Simulation summary

YPtSe (space group P4/nmm) by r2SCAN+rVV10 => theoretical density 9.46 g/cm^3, decomposition energy (negative if stable) 116 meV/atom, E_coh 5.96 eV/atom, DOS(EF) 0.23 per eV per atom